Simulation summary

formula; symmetry; method; remark; result
Co3 Ni1 Sc4; P4/mmm; r²SCAN; -; "log moment slope with log volume 1.92; hydrostatic bulk modulus 102 GPa"
Ca1 Mg4 Rh2; P4₂/mnm; r²SCAN; -; "nearest neighbours (Mg–Rh) 2.67 Å; nearest neighbours (Ca–Rh) 3.02 Å"
Cr2 Ni1 O4; Ima2; r²SCAN+U; -; mean electron effective mass 8.20 electron masses
Fe1 Mg3 O4; P2₁/m; r²SCAN+U; -; "mean Bader basin volume (Mg) 4.5 Å³; mean Bader basin volume (Fe) 9.2 Å³; mean Bader basin volume (O) 13.5 Å³"
C₉H₉ClCuN₅; P1̄; r²SCAN+rVV10; -; "energy above hull 281 meV/atom; cohesive energy 4.79 eV/atom; density 1.88 g/cm³"
Ca1 Cu1 F4; Pnc2; r²SCAN; -; "energy above hull 83 meV/atom; cohesive energy 4.56 eV/atom; density 3.99 g/cm³"
In1 La5 Si2; I4/mcm; r²SCAN; -; net magnetic moment 0.02 μB per atom
Hg1 I4 Zr2; C2/m; r²SCAN+rVV10; -; "hole mass (at 11° from the normal to the ab plane) 0.59 m_e; hole mass (along b) 1.2 m_e; hole mass (at 11° from a) 1.4 m_e"
Al1 In4 Ti5; P4/mmm; r²SCAN; metallic, and in good metals electrons carry most of the heat; "bulk over shear modulus 1.64; longitudinal sound speed 5.30 km/s; transverse sound speed 3.07 km/s; mean sound speed 3.41 km/s; Debye temperature 384 K; minimum lattice thermal conductivity 0.91 W/(m K)"
MgZr9In2; P4/mmm; r²SCAN; -; "wavelength (dip in reflectance) 420 nm; reflectance (dip in reflectance) 52 %"
As1 Se1 Te1; C2/m; r²SCAN+rVV10; -; "field gradient Vzz (Se) 29.4 ×10²¹ V/m²; field gradient's asymmetry (Se) 0.05"
H6 K2 O6 Sn1; R3̄; r²SCAN; -; r2SCAN gap without the coupling 4.61 eV
K6 Np1 O6; R3̄; HSE06; -; theoretical least direct gap 4.21 eV
Br6 Cu1 Rb1 Sc1; P1; r²SCAN+rVV10; -; "energy above hull 52 meV/atom; cohesive energy 3.43 eV/atom; density 3.95 g/cm³"
In2 Ir1 Na2 O6; C2/m; r²SCAN; -; site moments (Ir) 0.50 μB
B12 Cd1 H12; Cc; r²SCAN with spin–orbit coupling; -; "valence spin splitting 0.00 meV; conduction spin splitting 0.00 meV"